- single Ti atom on free-standing monolayer 1H-MoTe2 with one Te of the top layer substituted by O, at the lowest-energy site: r2SCAN+rVV10 shortest Ti-Te distance 2.63 Å